Calculated properties

Crystal  Symmetry  System  Functional  Defect formation energy ΔH_D,q (q = +1, E_F = E_V) [eV]  Defect formation energy ΔH_D,q (q = 0, E_F = E_V) [eV]  Defect formation energy ΔH_D,q (q = -1, E_F = E_V) [eV]
chalcopyrite BeSiAs2  I-42d  P on Si's site, in the growth that favours it most  r2SCAN with HSE06 band edges  0.22  1.49  3.15